Crystal	Space group	Method	Result	lab value
PbVO2(SeO3)F	#61	HSE06	computed electronic band gap 4.05 eV	PbVO2(SeO3)F (orthorhombic): band gap = 2.69 eV
CaCuBN	#129	r2SCAN	interband imaginary permittivity ε″ at 0.5 eV 28; interband imaginary permittivity ε″ at 0.75 eV 25; interband imaginary permittivity ε″ at 1 eV 23; interband imaginary permittivity ε″ at 1.25 eV 7.8; interband imaginary permittivity ε″ at 1.5 eV 4.0; interband imaginary permittivity ε″ at 2 eV 3.2	-
ZrCoSn	#62	r2SCAN	Fermi-level density of states 0.54 per eV per atom	-
KNpTe2	#166	r2SCAN+rVV10	m_e* 0.43 m₀	-
BaCu2Sn2	#129	r2SCAN	mean atoms-in-molecules (AIM) charge on Ba 1.24 e; mean atoms-in-molecules (AIM) charge on Cu -0.36 e; mean atoms-in-molecules (AIM) charge on Sn -0.26 e	-
TlAcS2	#166	r2SCAN+rVV10	K_0 43 GPa	-
darapskite (Na3(NO3)(SO4)·H2O)	-	r2SCAN+rVV10	density of states effective mass of holes 21 m₀; effective valence band density of states (300 K) 2.3e+21 cm^-3; ΔE(VB1–VB2) 0.00 eV	-
copper silver selenide	#12	r2SCAN	resistivity × MFP, worst axis 505 ×10⁻¹⁶ Ω m²	-